Simulation summary

Mg2In3GaO8 [No. 166], under biaxial strain of -3.6% in the (11-20) plane, other dimensions fixed by DFT-LDA -> computed bandgap energy 2.3 eV
Zr2Ti2PbAs [No. 107], constrained to the Zr2Ti2PbSb lattice by r²SCAN -> computed bandgap energy 0.0 eV
Ba2SrV2O8 [No. 166] by AK13 -> effective mass of electrons 3.13 mₑ
orthorhombic BeSiN2 [Pna21] by PBEsol+D3(BJ) (remark: doubtful: it includes the strain energy of another functional's geometry) -> E_form -1.4 eV atom⁻¹